Calculated properties

Compound	Space group	Theory	Remark	E − E(Immm ordering) [meV/atom]
ordered Ge0.25Si0.75O2	Pmmm	PW91	doubtful: it includes the strain energy of another functional's geometry	7.197